First-principles data

Crystal & Space group & Case & Theory & Result \\
\hline
trigonal CoCu$_{3}$Al$_{6}$ intermetallic & P$\bar{3}$m1 & - & r²SCAN & D$_{calc}$ 4.83 g/cm³; formation energy with respect to competing phases -10 meV per atom; atomisation energy per atom 4.11 eV/atom; density of states at the Fermi level 0.21 per eV per atom \\
hexagonal MoTc$_{2}$C$_{2}$ (molybdenum technetium carbide) & P6$_{3}$/mmc & (10$\bar{1}$0) facet & r²SCAN & surface energy 3.27 J m-2 \\